When a (20-1) slab of monoclinic SbB3O6 (space group C2, monoclinic) is calculated with r2SCAN+rVV10 (remark: may be polar), the surface energy is 1.05 J/m².
When monoclinic Sr2P2Se6 (space group P2_1/c, monoclinic) is calculated with diffusion Monte Carlo on cohesion (with LDA's fixed nodes), the cohesive energy by diffusion Monte Carlo is 3.68 eV per atom.
When ThAs (space group Fm-3m) is calculated with r2SCAN+rVV10, the magnetic moment is 0.00 μB per atom.
When Pd3CuH2 (space group Cmmm) is calculated with r²SCAN, the density is 10.25 g/cm³, the energy above competing phases is 52 meV/atom, the cohesive energy is 3.54 eV/atom and the states at Fermi level is 0.28 per eV per atom.